With DFT-HSE06, we obtain for a carbon-on-oxygen substitution (C_{O}) in glassy Al42.86O42.86N14.29 (avg. over sites) (remark: this method missed its lab check in oxides; a learned potential made the glass; often inside a band) a vertical trap level above the valence band edge for q = +1 → +2 of 0.03 eV, a vertical charge transition level below the CBM, charge +1 to +2 of 4.54 eV, a vertical trap level above the valence band edge for q = -1 → -2 of 4.56 eV and a vertical charge transition level below the CBM, charge -1 to -2 of 0.01 eV. With r2SCAN+rVV10, we obtain for glassy 88TiO2-12HfO2 (mol%) (remark: a learned potential made the glass) a ρ of 4.61 g/cm³. Calculations on glassy Si0.66Ba0.18Al0.16O0.551N0.793 with r2SCAN+rVV10 (remark: a learned potential made the glass; this method failed its lab check; its conductivities tend to be low) yield a thermal conductivity (Allen-Feldman, 100 K) of 0.345 W/(m·K), a thermal conductivity (Allen-Feldman, 150 K) of 0.524 W/(m·K), a thermal conductivity (Allen-Feldman, 200 K) of 0.659 W/(m·K), a thermal conductivity (Allen-Feldman, 250 K) of 0.758 W/(m·K), a thermal conductivity (Allen-Feldman, 400 K) of 0.933 W/(m·K) and a thermal conductivity (Allen-Feldman, 500 K) of 0.994 W/(m·K). Calculations on glassy As10Se76S14 with r2SCAN with HSE06's shift (remark: a learned potential made the glass; this method failed a lab check: Tauc gap, between like materials) yield a calculated Tauc band gap of 1.523 eV. Calculations on glassy Si0.67La0.19Al0.14O1.117N0.479 with r2SCAN+rVV10 (remark: a learned potential made the glass) yield a harmonic vibrational heat capacity per unit mass at 100 K of 0.195 J g⁻¹ K⁻¹, a harmonic vibrational heat capacity per unit mass at 150 K of 0.308 J g⁻¹ K⁻¹, a harmonic vibrational heat capacity per unit mass at 200 K of 0.405 J g⁻¹ K⁻¹, a harmonic vibrational heat capacity per unit mass at 250 K of 0.485 J g⁻¹ K⁻¹, a harmonic vibrational heat capacity per unit mass at 300 K of 0.552 J g⁻¹ K⁻¹ and a harmonic vibrational heat capacity per unit mass at 400 K of 0.649 J g⁻¹ K⁻¹. Calculations on glassy Si0.95Ba0.05O1.442N0.338 with r2SCAN+rVV10 (remark: a learned potential made the glass; this method failed its lab check; its conductivities tend to be low) yield a thermal conductivity (Allen-Feldman, 100 K) of 0.388 W/(m·K), a thermal conductivity (Allen-Feldman, 150 K) of 0.563 W/(m·K), a thermal conductivity (Allen-Feldman, 200 K) of 0.688 W/(m·K), a thermal conductivity (Allen-Feldman, 250 K) of 0.781 W/(m·K), a thermal conductivity (Allen-Feldman, 400 K) of 0.948 W/(m·K) and a thermal conductivity (Allen-Feldman, 500 K) of 1.01 W/(m·K). Calculations on interstitial H in amorphous AlN (mean over sites) with DFT-HSE06 (remark: this method failed its lab check in oxides; a learned potential made the glass) yield a transition level ε(-/+) measured from the VBM of 2.66 eV and a transition level ε(-/+) measured down from the CBM of 0.86 eV. With r2SCAN+rVV10, we obtain for amorphous Al40Hf31Nb29 oxide (remark: a learned potential made the glass) a mean Born effective charge of aluminum of 3.13 e, a mean Born effective charge of hafnium of 4.91 e, a mean Born effective charge of niobium of 5.37 e and a mean Born effective charge of oxygen of -2.23 e. With r2SCAN+rVV10, we obtain for glassy 53.8Al2O3–46.2SiO2 (mol%) (remark: a learned potential made the glass) a mean Born effective charge of aluminum of 2.80 e, a mean Born effective charge of oxygen of -1.76 e and a mean Born effective charge of silicon of 3.16 e. Calculations on glassy 47.6Al2O3–42.9B2O3–9.5ZrO2 (mol%) with r2SCAN+rVV10 (remark: a learned potential made the glass; this method failed its lab check; its conductivities tend to be low) yield an AF thermal conductivity at 300 K of 0.940 W/(m·K) and a heat diffusivity at 300 K of 0.432 mm²/s. With DFT-r2SCAN, we obtain for a-Fe79W13Ta8 (remark: a learned potential made the glass; this method failed its lab check) a phonon contribution to the thermal conductivity at 300 K of 0.62 W/(m·K). With r2SCAN+rVV10, we obtain for glassy 56.2Ta2O5–43.8WO3 (mol%) (remark: a learned potential made the glass) a harmonic vibrational heat capacity per unit mass at 100 K of 0.132 J g⁻¹ K⁻¹, a harmonic vibrational heat capacity per unit mass at 150 K of 0.191 J g⁻¹ K⁻¹, a harmonic vibrational heat capacity per unit mass at 200 K of 0.236 J g⁻¹ K⁻¹, a harmonic vibrational heat capacity per unit mass at 250 K of 0.270 J g⁻¹ K⁻¹, a harmonic vibrational heat capacity per unit mass at 300 K of 0.297 J g⁻¹ K⁻¹ and a harmonic vibrational heat capacity per unit mass at 400 K of 0.332 J g⁻¹ K⁻¹.